Calculated properties

orthorhombic Li2MnBr2Cl2 [Cmmm, orthorhombic], 1/1 SL by PBEsol+SOC => largest spin moment on one atom 4.410 μB, largest orbital moment on one atom, in size 0.001 μB
triclinic MgMnW2O8 [P-1, triclinic], 2/2 SL by optB88-vdW (remark: not the ground state) => largest spin moment on one atom 4.455 μB
hexagonal gadolinium(III) oxide by r2SCAN meta-GGA => largest spin moment on one atom 6.752 μB
Cs2MnCdBr6 [P-6m2], 2 + 2 superlattice by SOGGA (remark: not the ground state) => largest spin moment on one atom 4.369 μB
trigonal MnSeS [P3m1, trigonal], 1/1 SL by HSEsol => largest spin moment on one atom 3.612 μB
tetragonal Am2O2BrCl [P4mm, tetragonal], 1/1 SL by LDA+U => largest spin moment on one atom 6.098 μB
orthorhombic Rb2MnBr2Cl2 [Cmm2, orthorhombic], 2/2 SL by DFT-LDA (remark: not the ground state) => largest spin moment on one atom 4.275 μB, magnetocrystalline anisotropy (positive for an easy axis) -0.013 meV/atom, magnetocrystalline anisotropy per volume (positive for an easy axis) -0.070 MJ/m³, orbital moment of the most magnetic element 0.009 μB
cubic Sr2FeRuO6 [Fm-3m, cubic] by r2SCAN meta-GGA => largest spin moment on one atom 3.978 μB